Q: What does ωB97M-V//r2SCAN+rVV10 give for the reaction Pb(OCH3)* + F* + CH3OH(g) → Pb(OCH3)2* + HF(g) at a top Pb atom (originally bonded to 7 F) on β-PbF2(111) (1.35 nm² cell) (remark: not checked against measurements; may include a rearrangement of the surface)?
A: The reaction energy of the ligand's uptake is 0.66 eV.

Q: What does r2SCAN+rVV10 give for the reaction Ga(C2H5)* + F* + Zn(C2H5)2(g) → Ga(C2H5)2* + ZnF(C2H5)(g) at the added Ga atom (originally bonded to 6 F) on GaF3(01-12) with one added GaF3 unit (2.01 nm² supercell) (remark: not checked against measurements)?
A: The reaction energy of the ligand's uptake is 0.06 eV.